monoclinic O<sub>2</sub>Zr in P2<sub>1</sub>/c, #14, Si<sub>Zr</sub>-C<sub>O</sub> complex, charge +1, spin 1/2, on the O site with 4 Zr at a mean 2.21 Å, about C1 symmetry, nucleus: O with 1 Si at 1.65 Å and 2 Zr at 2.13 to 2.20 Å, 2.68 Å from the atom with the most spin
functional: r2SCAN on HSE06 geometries
remark: this charge is never the stable one
¹⁷O C<sub>Q</sub>: -2.85 MHz
∫(ρ↑ − ρ↓) dV over the atom's Voronoi cell: 0.010 electrons

monoclinic HfO<sub>2</sub> in P2<sub>1</sub>/c, #14, Li<sub>i</sub>-C<sub>O</sub> complex, charge 0, spin 1/2, on the O site with 4 Hf at a mean 2.20 Å, about C1 symmetry, nucleus: O with 4 Hf at 2.16 to 2.28 Å, 2.64 Å from the atom with the most spin
functional: PBEsol on HSE06 geometries
remark: the sign means little, as η is near 1
¹⁷O C<sub>Q</sub>: 0.38 MHz